DFT results

At the rev-vdW-DF2 level, the band of the antisymmetric Ru-O stretch of O bonded to two Ru (one mode per cell) at the reacting site after the step RuO4 → RuO3* + O* on bare Ru(0001) (1.0 nm² cell) (remark: such values missed their lab check in r2SCAN+rVV10; the product may have lower forms) shows an ω_harm of 469 1/cm.
At the r²SCAN level, a beryllium interstitial defect paired with an iron dopant on a gallium site in gallium nitride (GaN) (charge +1, Cs symmetry, local vibrational mode: the 3rd highest of 7, in a phonon gap) (remark: its lab check passed, but had no case like this) shows a harmonic vibrational wavenumber of 507 1/cm.
According to r²SCAN+rVV10, the band of the Si-H stretch of SiH bonded to three Si (one mode per cell) at the reacting site before the step Cl* + H* → HCl(g) (at neighbouring atoms of two dimers in one row (Si-Cl and Si-H)) on otherwise clean Si0.75Ge0.25(001)-2×1 (2.4 nm² supercell) has an ω_harm of 2178 1/cm, an anharmonic wavenumber estimated from a Morse potential of 2099 1/cm and a harmonic frequency with H replaced by D of 1567 1/cm.
At the r²SCAN+rVV10 level, a gain peak (mostly the symmetric C-H stretch of CH3 bonded to N) in the infrared difference spectrum (after less before, reacting groups only, field normal to the surface, 20 cm-1 line width) of the step O-H* + O-Hf(C5H5)(NMe2)2* → (O)2Hf(C5H5)(NMe2)* + HNMe2 (earlier: HfCp(NMe2)3 binds at O-H and loses NMe2 as HNMe2) on OH-terminated amorphous SiO2 (4.1 OH nm⁻²) (1.5 nm² supercell) (remark: such values missed their lab check in r2SCAN+rVV10; one small patch, and a learned potential made the glass; the product may have lower forms) shows an ω_harm of 2960 1/cm.
At the rev-vdW-DF2 level, the band of the symmetric C-H stretch of CH3 bonded to Si (3 modes per cell) at the reacting site after the step O-H* + SiMe3(NMe2) → O-SiMe3* + HNMe2 on hydroxylated hexagonal La2O3(0001) surface with 10.0 OH/nm² (1.2 nm² supercell) (remark: such values missed their lab check in r2SCAN+rVV10; one of several forms of this termination; the product may have lower forms) shows an intensity-weighted centroid of the harmonic frequencies of 2913 1/cm.
At the r²SCAN+rVV10 level, a loss peak (mostly the O-H stretch of OH bonded to two Hf) in the infrared difference spectrum (after less before, reacting groups only, field normal to the surface, 20 cm-1 line width) of the step O-H* + O-MoO2Cl* → (O)2MoO2* + HCl (earlier: MoO2Cl2 binds at O-H and loses Cl as HCl) on hydroxylated (001)-oriented monoclinic HfO2 surface with 7.6 × 10¹⁴ bridging OH/cm² (1.1 nm² supercell) (remark: such values missed their lab check in r2SCAN+rVV10; the product may have lower forms) shows an ω_harm of 3831 1/cm.
At the rev-vdW-DF2 level, the band of the symmetric C-H stretch of CH3 bonded to Pt (3 modes per cell) at the reacting site after the step Pt(MeCp)Me3 → C9H15Pt* + H* (Pt(MeCp)Me3 dissociates at a C-H bond of the ring's methyl) on Ir(111), with a quarter layer of O in fcc hollows (2×2) (1.0 nm² cell) (remark: such values missed their lab check in r2SCAN+rVV10; the product may have lower forms) shows an intensity-weighted centroid of the harmonic frequencies of 2947 1/cm.
According to GGA-PBEsol, the band of the bend of OH bonded to Al and In (the lower in wavenumber of 2 such; 2 modes per cell) at the reacting site after the step O-H* + AlMe3 → O-AlMe2* + CH4 on OH-terminated amorphous InGaZnO4 (6.9 OH nm⁻²) (1.2 nm² supercell) (remark: such values missed their lab check in r2SCAN+rVV10; one small patch, and a learned potential made the glass; the product may have lower forms; less sure, as it couples to atoms that were held) has an intensity-weighted centroid of the harmonic frequencies of 385 1/cm.